{"compound": "rhombohedral AuMg4PtRh2", "space_group": "R-3m", "system": "(10-10) facet, 5.1 Å thick film", "method": "DFT-PBEsol", "work function φ [eV]": 4.0}
{"compound": "orthorhombic Bi2CaNbO8", "space_group": "Cmmm", "system": "(010) facet, 10.7 Å thick film", "method": "mTASK", "work function φ [eV]": 5.5}
{"compound": "Pb4SnSSe4", "space_group": "C2/m", "system": "(010) surface, 6.4 Å film", "method": "optB88-vdW", "work function φ [eV]": 4.1}
{"compound": "Mg2Pt4Pd2B", "space_group": "I4/mmm", "system": "(101) surface, 13.9 Å film", "method": "DFT-r2SCAN", "work function φ [eV]": 5.0}
{"compound": "tetragonal Al5Co2Ni", "space_group": "I4mm", "system": "(100) facet, 7.9 Å thick film", "method": "DFT-HSE06", "work function φ [eV]": 4.6}
{"compound": "cubic LaN2", "space_group": "Fm-3m", "system": "(110) facet, 8.1 Å thick film", "method": "DFT-r2SCAN", "remark": "doubtful: the cells may differ in a second way, such as a distortion that only some of them made, so their differences needn't come from the stated change", "work function φ [eV]": 1.8}
{"compound": "MoNiRu", "system": "(010)-oriented slab, thickness: approx. 8 Å, indexing: ordered cell, substitution: Co for outermost Ni", "method": "DFT (LDA)", "work function φ [eV]": 4.8}
{"compound": "orthorhombic AsPVW", "space_group": "Pmn2_1", "system": "(010) facet, 17.1 Å thick film", "method": "rMS-RPBEl", "work function φ [eV]": 4.6}
{"compound": "tetragonal PdTaZn2", "space_group": "P4/mmm", "system": "(110) facet, 4.1 Å thick film", "method": "optB86b-vdW", "remark": "doubtful: the k-mesh, or the interpolation on it, may be too coarse", "work function φ [eV]": 4.5}
{"compound": "Nb2C", "space_group": "Pnma", "system": "(010) surface, 4.6 Å film", "method": "DFT-PBEsol", "work function φ [eV]": 3.7}
{"compound": "tetragonal Co2CuZr2", "space_group": "P4/mbm", "system": "(101) facet, 12.2 Å thick film", "method": "vdW-DF2", "work function φ [eV]": 3.9}
{"compound": "AgPtScZn", "system": "(110)-oriented slab, ~9 Å thick, outermost Ag replaced by Au", "method": "BLYP", "work function φ [eV]": 3.9}